SiO2-on-silicon system with (110) substrate orientation, Si atom (bonded to 3 Si at 2.35 to 2.41 Å; 3.5 Å from the defect's centre; 8.4 Å into the Si from the interface) at a Si vacancy (charge -2; 6.7 Å into the Si from the interface) in a stack
functional: HSE06
remark: one small model of the interface
IAO-derived net atomic charge q(Si) in the ground state: -0.11 e